DFT results

crystal & space group & case & functional & remark & result & lab value \\
\hline
zinc-blende InSb & F-43m & - & HSE & - & calculated band gap 0.37 eV & band gap 0.18 eV (cubic, 300 K) \\
tetragonal NbTi$_5$Sb$_2$ & P$\bar{4}$m2, No. 115 & - & r2SCAN+rVV10 & - & net moment 0.55 μB/atom & - \\
CdZn2O3 & Cc & - & r²SCAN & - & shear modulus 30 GPa; Young's modulus 84 GPa & - \\
tetragonal CGSe & P$\bar{4}$m2, No. 115 & - & r²SCAN & - & bulk modulus 70 GPa & CuGaSe2 (chalcopyrite, I-42d): bulk modulus 71 GPa \\
rhombohedral ZnMgSe$_2$ (11$\bar{2}$0) & R3m, No. 160 & - & r2SCAN+rVV10 & - & ionization energy 6.16 eV & - \\
orthorhombic Zn$_3$MgSb$_8$O$_{16}$ & C222, No. 21 & - & HSE & - & calculated least direct gap 3.48 eV & - \\
rhombohedral yttrium sesquioxide & R$\bar{3}$c, No. 167 & temperature: 300, grain: 20 & Boltzmann equation in r2SCAN & - & mean lattice thermal conductivity at 300 K by the Boltzmann equation in r2SCAN 13.36 W/(m K); lattice thermal conductivity in its worst direction at 300 K by the Boltzmann equation in r2SCAN 12.60 W/(m K); ratio of the best direction's lattice thermal conductivity to the worst's at 300 K by the Boltzmann equation in r2SCAN 1.09; mean width of the phonons, as a share of their frequency, at 300 K by the Boltzmann equation in r2SCAN 1.58 %; share of the lattice thermal conductivity that is tunnelling between modes at 300 K by the Boltzmann equation in r2SCAN 2.43 %; mean lattice thermal conductivity in r2SCAN at 300 K in grains of 20 nm 4.2 W/(m K) & Y2O3 (Ia-3): thermal conductivity 14 W/(m K) (293 K) \\
cubic CdAgP & F$\bar{4}$3m, No. 216 & - & r²SCAN & - & net moment 0.00 μB/atom & - \\
monoclinic In$_{11}$Co$_4$Mn & P2/m, No. 10 & - & r²SCAN & the magnetic order is undecided & largest atomic moment 4.08 μB; magnetisation 0.22 T; size of the spin polarisation at Fermi level 35 %; lead of parallel spins over the best other order 0.0 meV per magnetic atom & - \\
rhombohedral NbHf$_6$N$_7$ & R3m, No. 160 & - & r²SCAN & - & energy of formation -1.80 eV/atom & - \\
monoclinic BeMg$_4$Si$_{10}$O$_{25}$ & P2/c, No. 13 & - & r²SCAN & - & net moment 0.00 μB/atom & - \\
tetragonal BiTlMg & P4/nmm, No. 129 & - & r2SCAN+rVV10 & - & density 7.97 g/cm³; energy above competing phases -10 meV/atom; cohesive energy 2.43 eV/atom & - \\
Ge4SiO4TeSe5 & C2 & - & Meep, on r2SCAN with the gap of HSE06 & - & wire-grid extinction ratio at 193 nm 41.6 dB; wire-grid transmittance at 193 nm 26 % & - \\
Ge3Se2I2 & R-3m & (0001) surface & r2SCAN+rVV10 & - & ionization energy 5.16 eV & - \\
rhombohedral thallium arsenic selenide & R3m, No. 160 & temperature: 300 & Boltzmann equation in PET-MAD, on a structure that the potential relaxed and DFT didn't & - & mean width of the phonons, as a share of their frequency, at 300 K by the Boltzmann equation in a learned potential 16.11 % & - \\
B2CN2 & Pmn21 & - & HSE & - & calculated band gap 5.13 eV & - \\
W2CuGaAl4 & Pmm2 & - & r²SCAN & - & calculated band gap 0.00 eV & - \\
triclinic CH$_3$NH$_3$Na$_2$InSi(BF$_4$)$_2$F$_6$ & P1, No. 1 & - & r²SCAN & - & bulk modulus 9 GPa & - \\
rhombohedral VNbB$_2$C & R3m, No. 160 & - & r²SCAN & - & density 6.40 g/cm³; cohesive energy 6.86 eV/atom; states at Fermi level 0.423 per eV per atom & - \\
Heusler ZnNi$_2$Ge & - & - & r²SCAN & - & shear modulus 43 GPa; Young's modulus 119 GPa & - \\
monoclinic Al$_3$In$_2$Sb$_5$ & C2, No. 5 & - & r2SCAN+rVV10 & - & bulk modulus 53 GPa & - \\
wolframite-type iron orthovanadate & - & - & derived from displacements and Berry phases for the dielectric response (r2SCAN+U) & - & lowest polar vibration 180 cm⁻¹ & - \\
trigonal LaSr$_2$O$_3$ & P$\bar{3}$m1, No. 164 & - & r2SCAN+rVV10, from the optical spectrum & - & plasma energy of the free electrons 3.32 eV & - \\
hexagonal FeCa$_3$N$_3$ & P6$_3$/m, No. 176 & - & r²SCAN & - & largest atomic moment 1.90 μB; magnetisation 0.00 T; lead of parallel spins over the best other order -64 meV per magnetic atom & - \\